Simulation summary

Crystal & Case & Method & Remark & Share of the named motion in the band [%] \\
\hline
fully passivated Si(100)-2×1 with one NH$_{2}$ on each dimer atom along one side of the row and one H on each along the other & band of the wag of NH2 bonded to Si (mixed with the Si-N stretch of NH2 bonded to Si; the lower in wavenumber of 2 such; one mode per cell) at the reacting site after the step N-H* + MoO2Cl2 → N-MoO2Cl* + HCl, 1.2 nm² surface cell & r2SCAN+rVV10 & the product may have lower forms & 65 \\
(101)-oriented alpha-cristobalite SiO$_{2}$ with 4.9 Q3 Si-OH surface sites per nm² & band of the torsion of OH bonded to Hf (one mode per cell) at the reacting site after the step Hf-O-H* + SiH3(NiPr2) → Hf-O-SiH3* + HNiPr2 (earlier: HfCl4 binds at O-H and loses Cl as HCl, then H2O replaces the grafted group's Cl with OH, releasing HCl (three times)), 1.6 nm² surface cell & r2SCAN+rVV10 & the product may have lower forms; less sure, as it couples to atoms that were held & 75 \\
bare β-Si3N4(0001) & band of the skeletal bend at N bonded to two C and Hf (mixed with the skeletal bend at Hf bonded to four N and Si; one mode per cell) at the reacting site after the step Hf(NEtMe)4 → Hf(NEtMe)3* + NEtMe*, 1.5 nm² cell & r2SCAN+rVV10 & the product may have lower forms & 40 \\
hydroxylated ($\bar{1}$11) face of monoclinic-phase HfO$_{2}$ with singly coordinated OH at 2.3 nm⁻² and bridging OH at 2.3 nm⁻² & band of the torsion of OH bonded to Hf (one mode per cell) at the reacting site before the step O-H* + HfCl4 → O-HfCl3* + HCl, 1.3 nm² surface cell & r2SCAN+rVV10 & - & 64 \\
bare AlN(10-10) & band of the Mo-Cl stretch of Cl bonded to Mo (mixed with the motion of the slab's own bonds; one mode per cell) at the reacting site after the step MoO2Cl2 → MoO2Cl* + Cl*, 0.9 nm² cell & r2SCAN+rVV10 & the product may have lower forms; less sure, as it couples to atoms that were held & 52 \\
(0001)-oriented α-Al$_{2}$O$_{3}$ with a hydroxylated surface (15.3 bridging OH sites/nm²) & band of the bend of OH bonded to two Al and Mo (mixed with the bend of OH bonded to two Al; the highest in wavenumber of 4 such; one mode per cell) at the reacting site after the step O-H* + MoOCl4 → O-MoOCl3* + HCl, 1.4 nm² surface cell & r2SCAN+rVV10 & the product may have lower forms & 59 \\
clean Ru(0001) surface & band of the skeletal bend at Mo bonded to five F and three Ru (mixed with the skeletal bend at Ru bonded to F and 9 Ru; Ru-F stretch of F bonded to Mo and Ru; 5 modes per cell) at the reacting site after the step MoF6 → MoF5* + F*, 1.0 nm² surface cell & r2SCAN+rVV10 & the product may have lower forms & 38 \\